DFT results

Crystal; Space group; Case; Functional; Remark; Result
F-terminated m-HfO₂(1̄11) (18.3 F nm⁻²); -; "surface Hf atom (bonded to 7 O and F; 5.5 Å below the adsorbate-free surface's top heavy atom) beside intact adsorbed NMe3, at a coverage of 0.76/nm²"; PBEsol ΔSCF on r2SCAN+rVV10 geometries; "its lab check passed, but had no case like this; the surface is metastable, as it has a lower form; its calibration, in a metal, may not carry over; a bond of the surface opens; less sure for a transition metal in a compound"; Hf 4f7/2 core ionization energy (relative to the vacuum level of the surface with no adsorbate, calibrated using one experimental peak) 23.39 eV
threefold-coordinated Ge atom with one dangling bond and three Ge neighbours, near the interface between GeO₂ and Ge(001); -; 1.5 Å into the Ge from interface 2, total charge 0, reaction: Ge• + HCl → Ge-Cl + H; r²SCAN; "one path at one site in one model; an end point may not be fully relaxed; not checked against measurements"; reaction energy from isolated reactants to isolated products 1.80 eV
amorphous 3:1:1 indium-gallium-zinc oxide; -; "O atom (bonded to 2 In and 2 Zn; 2.52 Å from the defect) at an O vacancy with one H 2.2 Å away (charge -1; as H on metal; the missing O was bonded to 2 In and 1 Zn; the metals nearest to the vacant site are In at 1.6 Å, Zn at 1.7 Å, In at 2.4 Å, Ga at 3.3 Å and In at 3.5 Å)"; LAK on r2SCAN geometries; "such values missed their lab check; a learned potential made the glass; it may ionize in a larger cell; metals trap two of the electrons, and in HSE06 such forms are almost never as stable as charge +1"; C_Q(¹⁷O) -1.71 MHz
LiNbO3-type LiTaO₃; -; Pd interstitial defect, under the most favourable growth conditions for the dopant, Δμ_Pd = 0 eV relative to the elemental phase; r2SCAN with HSE06 band edges; "a lower state may be missing; the guest may have taken a host atom's site; not checked against measurements"; "defect formation energy ΔHD,q (q = +3, EF = EV) -5.41 eV; defect formation energy ΔHD,q (q = +2, EF = EV) -2.96 eV; defect formation energy ΔHD,q (q = +1, EF = EV) 0.47 eV; defect formation energy ΔHD,q (q = 0, EF = EV) 4.08 eV; energy of defect formation with the Fermi level at the gap centre 2.47 eV"
(111) face of bare rhodium; -; ordered monolayer of the thiol C11H25NS (R-SH → RS* + ½ H2, R = 11-aminoundecyl), areal density 4.02 nm⁻², 1-molecule supercell; optB88-vdW on rev-vdW-DF2 geometries; "not checked against measurements; noisy by about 0.05 eV"; work function of the unfunctionalized surface 5.46 eV
α-cristobalite SiO2(101) with 4.9 single silanols per nm²; -; "reaction Mg-O-H* + Zr(NMe2)4 → Mg-O-Zr(NMe2)3* + HNMe2 (next cycle's ligand exchange; following O-H* + MgCp2 → O-Mg(C5H5)* + CpH and then O-Mg(C5H5)* + H2O → O-Mg(OH)* + CpH; the grafted Mg is bonded to two O and one OH of the surface), 1.63 nm² cell"; r2SCAN+rVV10; the starting surface has a lower form; "TS partial charge on the reacting H atom (Hirshfeld partitioning) 0.07 e; TS partial charge on the reacting Zr atom (Hirshfeld partitioning) 0.96 e; TS partial charge on the reacting N atom (Hirshfeld partitioning) -0.23 e; E_HOMO − E_vac of the slab after the reaction step with any gaseous product removed -5.07 eV; post-reaction slab LUMO (vs. vacuum, any volatile product removed) -0.97 eV"
bixbyite-structure In₂O₃(111) surface hydroxylated with 3.4 bridge-bonded OH per nm²; -; "reaction O-InMe2* + O → O-InOMe* + Me (ligand's substitution by a radical; following O-H* + InMe3 → O-InMe2* + CH4; the grafted In is bonded to one O and one OH of the surface), 1.78 nm² supercell"; r2SCAN+rVV10; -; new In-O bond length in the product 2.02 Å
P-doped γ-InSe (space group R3m), 3.12% P on the Se sublattice, 5.3×10²⁰ cm⁻³; -; 3D bulk layered phase, charge-neutral ordered dopants, site bonded to 3 In, lower half of its layer along z, undoped r2SCAN+rVV10 cell, 3m dopant site, no spin-orbit; TASK on r2SCAN+rVV10 geometries; "not checked against measurements; another form is close in energy, and other methods may prefer it"; number of free holes contributed by each dopant atom 1
amorphous 4:1:1 indium-gallium-zinc oxide; -; O atom (of those within 4 Å) whose 1s level changes most at an O vacancy (charge 0); r2SCAN with half a core hole; "such values missed their lab check; a learned potential made the glass; some sites may ionize in a larger cell; some sites aren't minima in HSE06; some sites include a lasting rearrangement of the glass"; "O K-edge onset shift relative to the same atom without the defect, averaged over 25 sites -0.43 eV; shift in the O K-edge onset energy relative to the same atom in the defect-free structure, lowest value among 25 sites -1.22 eV; ΔE_onset (O K-edge XAS, same atom with defect minus without, max over 25 sites) 0.43 eV; 1σ dispersion of the change in onset position of the oxygen K absorption edge over 25 sites 0.38 eV; chemical shift of the O K-edge NEXAFS onset from the same atom's defect-free value, mean across the 4 sites with 2 In and 1 Ga in the first coordination shell -0.33 eV; chemical shift of the O K-edge NEXAFS onset from the same atom's defect-free value, mean across the 3 sites with 2 In and 1 Zn in the first coordination shell -0.63 eV"
gas-phase dissociative ionization e⁻ + Cu(nacnac)(PF3) → Cu(PF3)⁺ + nacnac + 2 e⁻; -; nacnac: N,N'-dimethyl-2,4-pentanediiminato; r2SCAN-D4//ωB97X-D3(BJ); not checked against measurements; 0 K thermochemical threshold energy 11.36 eV
alpha-quartz GeO2; P3121; N on O's site next to Y on Ge's site, charge +1, spin 1/2, about C1 symmetry, nucleus: O with 2 Ge at 1.75 Å, 2.81 Å from the atom with the most spin; HSE06; a lower, rearranged state exists; "¹⁷O hyperfine coupling (Axx + Ayy + Azz)/3 -2.39 MHz; ¹⁷O dipolar hyperfine coupling T (A∥ = a_iso + 2T) -2.60 MHz; ¹⁷O NQCC -9.10 MHz; EFG asymmetry parameter η 0.27; atomic spin population (Voronoi partitioning) 0.013 electrons; p-projected spin magnetization within the atom's PAW sphere 0.011 electrons"
zinc-blende AlP; -; vanadium at the Al position; r²SCAN; -; "QTAIM charge of the V atom with the defect in the +1 charge state 1.38 e; QTAIM charge of the V atom with the defect in the 0 charge state 1.32 e; QTAIM charge of the V atom with the defect in the -1 charge state 1.19 e"